DFT results

At the r2SCAN level, CsNaLiTaS4 [I-4] (at 2 GPa) shows a static k value of 7.2.